DFT results

AM05 run on monoclinic CsCN5O2 in Cc, no. 9 finished: calculated band gap = 2.80 eV
TPSS run on orthorhombic SrPbHf2O6 in Imm2, no. 44 finished: calculated band gap = 3.54 eV
DSH run on SrMg2P2O8 in P-3 finished: calculated band gap = 9.41 eV
DFT-HSE06 run on Ba2CoAuN2 in Pmmm, on the lattice of Ba2CoCuN2 finished: calculated band gap = 0.00 eV